Simulation summary

When Rh substituting for Fe in InFeF3 (Pm-3m) (1 in 7) is calculated with DFT (PBEsol) (remark: doubtful), the N(E) within ~0.4 eV of EF is 0.545 states/eV per atom, the spin polarization ratio near the Fermi energy is -98.34 %, the total magnetization of the cell is 23 μB and the maximum spin magnetic moment on a single atom is 3.575 μB. We ran optPBE-vdW on TiPt6Sn (P4/mmm) and found that its N(E) within ~0.4 eV of EF is 0.470 states/eV per atom. We ran HISS on Hf5Zr2C7 (I4/mmm) and found that its N(E) within ~0.4 eV of EF is 0.085 states/eV per atom. We ran r2SCAN meta-GGA on Cl substituting for S (next to 3 Ti) in TiMoS2Se2 (P3m1) (1 in 8) and found that its N(E) within ~0.4 eV of EF is 0.321 states/eV per atom. We ran r2SCAN+D3(BJ) on the V_W^× defect (5-fold site) in W2Ta2S7Te (P1, no. 1) (24-atom cell) and found that its N(E) within ~0.4 eV of EF is 0.333 states/eV per atom. We ran HISS on TlTe (C2/c) (remark: doubtful) and found that its N(E) within ~0.4 eV of EF is 0.245 states/eV per atom. When the Sc_Ti defect in Sn3Ir2Ti3 (P-62m, no. 189) (1 in 9) is calculated with r2SCAN-L, the N(E) within ~0.4 eV of EF is 0.711 states/eV per atom. We ran HSE12 on the Cr_Co defect in L12 Pt3Co (1 in 8) and found that its N(E) within ~0.4 eV of EF is 0.492 states/eV per atom, its spin polarization ratio near the Fermi energy is 1.83 % and its maximum spin magnetic moment on a single atom is 3.541 μB. We ran DFT (PBEsol) on a neutral N vacancy (site 1 of 4) in Hf4CN3 (C2/m) (48-atom cell) and found that its N(E) within ~0.4 eV of EF is 0.272 states/eV per atom. When Ir3CoTi2 (R-3m, no. 166) is calculated with r2SCAN-L, the N(E) within ~0.4 eV of EF is 1.333 states/eV per atom. We ran HSE12s on Sn7Ru2La3 (P2/m, no. 10) and found that its N(E) within ~0.4 eV of EF is 0.503 states/eV per atom. We ran HSE06 hybrid DFT on the Ba_Sr^× defect in Ag6Sr2Ba (P6/mmm, no. 191) (27-atom cell) and found that its N(E) within ~0.4 eV of EF is 0.345 states/eV per atom.